Calculated properties

Compound, Space group, System, measured, Method, Remark, Result
Cu2MnCl4, I-4, -, -, DFT-PBEsol, -, K0 33 GPa
C10H10Ru, Pnma, +3% shear strain between [100] and [001], -, optB88-vdW, -, harmonic average of the effective mass of holes over crystal directions 5.369 mₑ
Y2TeS, R-3m, -, -, DFT-HSE06, -, average DOS within approximately ±0.2 eV of the Fermi level 0.241 states/eV per atom; average Fermi velocity 3.996 10⁵ m/s
VZrS2Se2, "P-3m1, no. 164", -, -, DFT-r2SCAN, -, average DOS within approximately ±0.2 eV of the Fermi level 0.299 states/eV per atom; spin polarization P close to the Fermi level 78.11 %; largest local spin magnetic moment μ_spin 1.379 μB
CsVCl3, P63/mmc, "+1.5% biaxial strain in the (0001) plane, other dimensions held", "unstrained CsVCl3 (CsNiCl3 type, P63/mmc): ordered moment = 1.9 μB (single crystal, for V, extrapolated to 0 K)", M06-SX, "doubtful: the run may have ended in a false, metastable or unconverged electronic or spin state", largest local spin magnetic moment μ_spin 2.285 μB
CdH12TeO9, "R3, no. 146", at 1.5 GPa, -, DFT-r2SCAN, -, average volume per atom 9.1 Å^3/atom
Ti2FePd9, P4/mmm, -, -, MS-PBEl, -, average DOS within approximately ±0.4 eV of the Fermi level 0.522 states/eV per atom; spin polarization P close to the Fermi level -12.76 %; largest local spin magnetic moment μ_spin 3.517 μB
Al5As4Bi, I-4, -, -, PET-OMAD-S (machine-learned potential), -, K0 61 GPa
MgHg5S2Te4, "P3m1, no. 156", -1.2% biaxial strain in the (0001) plane, -, PBEsol+D3, -, average volume per atom 29.2 Å^3/atom
ordered In0.2Sc0.8N, "I4/m, no. 87", +0.75% biaxial strain in the (001) plane, -, DFT-r2SCAN, -, CBM effective mass 0.53 mₑ
As3SbSTe5, "R3m, no. 160", -, -, r2SCAN+D3(BJ), doubtful: the result may have an error that comes from the set-up or the analysis, mean first-shell distance ⟨R⟩ for the As site 2.851 Å
ordered In0.75Ga0.25Te0.25S0.75, "Pm, no. 6", "+1% biaxial strain in the (001) plane, other dimensions held", -, DFT-r2SCAN, -, ⟨dNN⟩ 2.517 Å; shortest Ga–neighbor distance in the first coordination shell 2.329 Å; distance from gallium to the furthest atom in its first coordination sphere 2.705 Å
ordered FrNa0.5Li0.5Se, "P-4m2, no. 115", -3% uniaxial strain along [100], -, sX-LDA, -, calculated electronic band gap 2.15 eV
Cu3IrIn8, "Pm-3m, no. 221", -, -, mTASK, doubtful, average DOS within approximately ±0.4 eV of the Fermi level 0.360 states/eV per atom
Ca2Au4Zn3Ga, "P-4m2, no. 115", -1.5% uniaxial strain along [110], -, DFT-r2SCAN, -, average volume per atom 19.9 Å^3/atom
MnCo2Al, Fm-3m, +1.5% biaxial strain in the (001) plane, -, DFT-PBEsol, -, "average DOS within approximately ±0.2 eV of the Fermi level 0.563 states/eV per atom; average Fermi velocity 1.520 10⁵ m/s; spin polarization P close to the Fermi level 80.19 %; largest local spin magnetic moment μ_spin 2.618 μB; magnetocrystalline anisotropy energy (MAE, easy axis positive) -0.028 meV/atom; magnetocrystalline anisotropy energy per unit volume (positive values favor an easy axis) -0.405 MJ/m³"
Pd4InSn2Sb, Pmm2, on the lattice of Ni4InSn2Sb, -, DFT-r2SCAN, -, K0 239 GPa
MoCo2Ni, I-4m2, -, -, DFT-PBEsol, -, average DOS within approximately ±0.2 eV of the Fermi level 1.180 states/eV per atom; average Fermi velocity 1.995 10⁵ m/s; spin polarization P close to the Fermi level -40.26 %; largest local spin magnetic moment μ_spin 0.667 μB
Sc2Zn5Ga, "Amm2, no. 38", -, -, MACE-MPA-0 (machine-learned potential), -, formation energy per atom -0.35 eV per atom
Ti4InSiC2, P-6m2, -, -, HSE12s, -, average volume per atom 13.7 Å^3/atom
ZrTeSe4, "C2/m, no. 12", +3% biaxial strain in the (100) plane, -, evGW0@r2SCAN, -, calculated smallest valence-to-conduction band gap at the same k-point 0.967 eV
MnAl2Ge, "Cmcm, no. 63", -, -, SCAN+rVV10, -, net magnetic moment μ 0.21 μB per atom
ScPd2Sb, Immm, -, -, DFT-r2SCAN, -, average volume per atom 17.7 Å^3/atom
guanajuatite (Bi2Se3), -, +1.5% uniaxial strain along [010], -, DFT-r2SCAN, -, distance from selenium to the furthest atom in its first coordination sphere 3.222 Å; mean transverse strain ε_trans -0.496 %